Si(111), with one H on each top Si atom, etch step (*Si)SiBr3 → *SiBr + SiBr2(g) (SiBr2 leaving), 1.15 nm² cell by r2SCAN+rVV10 → length of the newly formed Si-Br bond in the product 2.26 angstrom